Simulation summary

According to rev-vdW-DF2, Si/W(100) (1.2 Si atoms/nm², most stable site) has a lowest of the three Si normal-mode frequencies in a rigid host of 282 1/cm, a middle of the three vibrational frequencies of Si (host atoms fixed) of 298 1/cm and a ν_max(Si) (highest of 3 modes, fixed host) of 301 1/cm.
According to rev-vdW-DF2, the transition state for Si diffusion into the stepped Mo(321) surface (1.8 Si atoms/nm², between its most stable site on the surface and that 2.15 to 4.3 Å deep) (remark: a whole plane shifted sideways, so it may depend on the slab's size; the saddle leads to a state with a displaced host atom) has a Si vibrational frequency (lower of two transverse modes, frozen lattice) of 384 1/cm and a higher of the two Si vibrational frequencies perpendicular to the path (host atoms fixed) of 588 1/cm.